Simulation summary

Within GGA-PBE, an atomically thin sheet of TiSnS3Se (+3% biaxial strain in its plane) is found to have a calculated smallest direct gap of 0.854 eV.
ordered Ga0.5Al0.5N (space group Pmn21) (+0.8% biaxial strain in the (001) plane) was studied in HSE06@PBE, where its calculated smallest direct gap equals 3.962 eV.